{"compound": "MgBa₂AsSb", "space_group": "Cmc2₁, #36", "method": "DFT-HSE06", "computed smallest direct gap [eV]": 1.723}
{"compound": "K3F2Br", "space_group": "Immm", "method": "r²SCAN+SOC", "computed smallest direct gap [eV]": 5.142}
{"compound": "OsCsNO₃ (010)", "space_group": "Pnma, #62", "system": "7.3-Å-thick slab", "method": "HISS+SOC", "computed smallest direct gap [eV]": 5.125}
{"compound": "In₄ScN₅", "system": "(100) thin film, roughly 7 Å in thickness, a {310} face of the cubic parent, outermost indium substituted with gallium", "method": "DFT-HSE06", "computed smallest direct gap [eV]": 1.431}
{"compound": "AgLiC₂ (112̄0)", "space_group": "P6̄m2, #187", "system": "7.5-Å-thick slab", "method": "optB88-vdW", "computed smallest direct gap [eV]": 1.395}
{"compound": "Al₃GaPSb₃ (112̄0)", "space_group": "R3m, #160", "system": "10.6-Å-thick slab", "method": "DFT-HSE06", "computed smallest direct gap [eV]": 1.477}
{"compound": "ScNaS₂ (112̄0)", "space_group": "R3̄m, #166", "system": "3.7-Å-thick slab", "method": "DFT-HSE06", "computed smallest direct gap [eV]": 3.987}
{"compound": "HgSb2", "space_group": "I41/amd", "system": "(110) surface, 4.1 Å film", "method": "DFT-HSE06", "computed smallest direct gap [eV]": 1.144}
{"compound": "zinc perrhenate", "space_group": "P3̄m1, #164", "method": "HSE06+D3(BJ)", "computed smallest direct gap [eV]": 5.379}
{"compound": "Bi2SeO6", "space_group": "Ccce", "method": "DFT-HSE06", "computed smallest direct gap [eV]": 3.601}
{"compound": "PtSe2", "space_group": "R-3m", "method": "DFT (LDA)", "computed smallest direct gap [eV]": 0.690}
{"compound": "FrICl₂ (101̄0)", "space_group": "R3̄m, #166", "system": "10.9-Å-thick slab", "method": "DFT-HSE06", "computed smallest direct gap [eV]": 3.475}
{"compound": "BiCuBa (110)", "space_group": "I4₁md, #109", "system": "8.3-Å-thick slab", "method": "DFT-HSE06", "computed smallest direct gap [eV]": 0.837}
{"compound": "TlLi₂AsS₄ (100)", "space_group": "I4̄2m, #121", "system": "9.9-Å-thick slab", "method": "rev-vdW-DF2", "computed smallest direct gap [eV]": 1.868}
{"compound": "RbTlS", "space_group": "P3m1", "method": "HISS", "computed smallest direct gap [eV]": 2.425}
{"compound": "calcium carbonate-IIIb (001)", "system": "12.4-Å-thick slab", "method": "DFT-HSE06", "computed smallest direct gap [eV]": 6.118}